hexagonal GdZn₃As₃ (P6₃/mmc); r2SCAN shifted to the HSE06 gap; long-wavelength refractive index 3.60; electronic dielectric constant 13.0; RI at 589 nm 4.74; birefringence Δn at long wavelengths 0.015; Δn(589 nm) 0.576; optical absorption edge at 1 μm⁻¹ (direct transitions only) 1.40 eV
tetragonal SrAl₂Te₄ (I4/m); r2SCAN+rVV10 shifted to the HSE06 gap; long-wavelength refractive index 2.58; electronic dielectric constant 6.66; RI at 589 nm 2.81; birefringence Δn at long wavelengths 0.174; Δn(589 nm) 0.235; optical absorption edge at 1 μm⁻¹ (direct transitions only) 3.18 eV
triclinic In₂SnS₅ (P1); r2SCAN+rVV10 shifted to the HSE06 gap; long-wavelength refractive index 2.33; electronic dielectric constant 5.41; RI at 589 nm 2.49; birefringence Δn at long wavelengths 0.233; Δn(589 nm) 0.265; optical absorption edge at 1 μm⁻¹ (direct transitions only) 2.50 eV
monoclinic K₂CuF₈ (C2/m); r2SCAN shifted to the HSE06 gap; long-wavelength refractive index 1.63; electronic dielectric constant 2.65; RI at 589 nm 1.71; birefringence Δn at long wavelengths 0.080; Δn(589 nm) 0.076; optical absorption edge at 1 μm⁻¹ (direct transitions only) 2.39 eV
Dy5Mo2O12 (C2); r2SCAN+U shifted to the HSE06 gap; long-wavelength refractive index 2.21; electronic dielectric constant 4.90; RI at 589 nm 2.47; birefringence Δn at long wavelengths 0.221; Δn(589 nm) 0.713; optical absorption edge at 1 μm⁻¹ (direct transitions only) 1.73 eV
KAc(SeO3)2 (R-3); r2SCAN shifted to the HSE06 gap; long-wavelength refractive index 1.75; electronic dielectric constant 3.08; RI at 589 nm 1.78; birefringence Δn at long wavelengths 0.135; Δn(589 nm) 0.145; ν_d 40
orthorhombic ZrGeTeSe₃ (Cmc2₁); r2SCAN+rVV10 shifted to the HSE06 gap; long-wavelength refractive index 3.26; electronic dielectric constant 10.6; RI at 589 nm 3.78; birefringence Δn at long wavelengths 0.447; Δn(589 nm) 0.589; optical absorption edge at 1 μm⁻¹ (direct transitions only) 1.33 eV
orthorhombic SiO₂ (Pna2₁); r2SCAN shifted to the HSE06 gap; long-wavelength refractive index 1.46; electronic dielectric constant 2.13; RI at 589 nm 1.47; birefringence Δn at long wavelengths 0.004; Δn(589 nm) 0.004; ν_d 91; vs expt.: SiO2 (amorphous): electronic permittivity = 2.13 (293 K, square of refractive index); SiO2 (quartz, P3121): refractive index = 1.553 (at 589.3 nm, 293 K), size of the birefringence = 0.009 (amethyst quartz)